Within PBE0-D3(BJ)/SMD//B3LYP-D4, the aqueous cleavage of the Si-Si bond of SiF-Si at a corner of a ten-atom cage cut from silicon and capped with H, as on a (111) face (a cluster model of silicon) by F⁻ with NH4⁺ (3 further explicit waters, etchant at 1 mol/L, its parts already together, associative path) (remark: this method missed its lab check) is found to have a Gibbs free energy of association of the separated reactants into the reactant complex at 25 °C of 27.0 kJ/mol, a free energy of the Si–F bond-forming transition state TS1 relative to the isolated reactants at 25 °C of 39.6 kJ/mol, a ΔG of the first intermediate (adduct) vs. separated reactants at 25 °C of 30.5 kJ/mol, a Gibbs energy of the second transition state relative to the separated reactants (Si-O forms and Si-Si breaks, 25 °C) of 94.1 kJ/mol, a relative free energy of the bond-cleaved second intermediate bearing a new group on its center (25 °C, sum of isolated reactants set to zero) of 85.1 kJ/mol and a free energy of the H-transfer transition state TS3 relative to the isolated reactants at 25 °C of 82.5 kJ/mol. A Ti atom (in Cl3Ti; bonded to 3 Cl, and to 4 Al of the surface) of the adsorbed product of the step TiCl4 → TiCl3* + Cl* on clean Al(111) (coverage 0.91 per nm²) was studied in PBEsol ΔSCF on r²SCAN+rVV10 geometries (remark: not checked against measurements; the product may have lower forms; less sure for a transition metal in a compound), where its work-function-corrected Ti 2p3/2 binding energy shift vs. Ti with 4 bonded Cl neighbours in TiCl4 vapour (Φ of the adsorbate-free surface added) equals -6.17 eV. zinc telluride (F-43m) (in tension along [100], other stresses relaxed) was studied in r2SCAN meta-GGA, where its lateral strain in the [010] direction at 1% elongation equals -0.4 %, its lateral strain in the [010] direction at 2.5% elongation equals -0.9 %, its lateral strain in the [010] direction at 5% elongation equals -1.6 %, its lateral strain in the [010] direction at 7.5% elongation equals -2.4 %, its lateral strain in the [010] direction at 10% elongation equals -3.0 % and its lateral strain in the [010] direction at 12.5% elongation equals -3.6 %. gaseous GeMe3(CF3) (name: trimethyl(trifluoromethyl)germane) was studied in ωB97M-V//ωB97X-D3(BJ) (remark: not checked against measurements; probably too low, as the hole spreads too widely), where its IE_v equals 10.78 eV. Within PBEsol on r²SCAN+rVV10 geometries, a free-standing (111) slab of polar orthorhombic (Pca21) Hf0.5Zr0.5O2 with 5 cation layers (polar axis c, Hf and Zr in alternate planes, with 4 H2O taken up on each face and 1 × (H⁺ taken off on the positive face and H⁺ added on the negative face) per 45 Å² cell) (remark: not checked against measurements; some molecules are loosely bound and turn easily; sensitive to the arrangement of H) is found to have a vacuum level difference between the polar faces (positive minus negative) of 0.96 eV. Within HSE06 hybrid DFT, H interstitial near the amorphous Y2O3/amorphous SiO2 interface (5.6 Å into the amorphous Y2O3 from interface 2, bonded to 1 O + 1 Y at charge +1, bonded to 4 Y at charge -2, Fermi level at the VBM of amorphous Y2O3, against H2 molecules) (remark: one site in one model; not checked against measurements) is found to have an E_f (q = +1) of -2.77 eV. a free-standing (100) film of 6 cation layers cut from antipolar orthorhombic (Pbca) HfO2 (indexed on a 10.0 × 5.2 × 5.0 Å cell, with 1 HF taken up on each face per 26 Å² cell) was studied in PBEsol on r²SCAN+rVV10 geometries (remark: not checked against measurements; the bare film is only metastable), where its reaction energy per HF taken up by the bare film (negative if exothermic) equals -2.305 eV. initially clean monoclinic WO3(001) with 1.8 HBr per nm² adsorbed (1.08 nm² cell) was studied in r²SCAN+rVV10 (remark: from a provisional projection), where its initial mean ICOHP of intact W–O backbonds, surface W later bonded to 1 added Br equals -6.62 eV and its final-state average ICOHP of the unbroken back bonds to O of surface W atoms having 1 added Br neighbours equals -6.86 eV.